Computed values

HSE06 hybrid DFT predicts that a Zn_Si center in 3C-silicon carbide (3C polytype, q = -1, S = 1/2, near-C3v symmetry) has a spin population summed over all C atoms of 0.88 electrons, a spin population summed over all Si atoms of 0.04 electrons and a spin population summed over all Zn atoms of 0.07 electrons.